Simulation summary

SrPd2SiSb (I4mm) was studied in HSE12 (remark: without LO-TO splitting), where its top zone-centre optical mode equals 270 1/cm.